We ran r2SCAN+rVV10 on Sn4S5TeSe2 (Pm, #6) (remark: doubtful: it includes the strain energy of another functional's geometry) and found that its Sn4S5Se3–Sn4S5Te3 mixing energy (Pm endmembers as reference) is 2.853 meV per atom.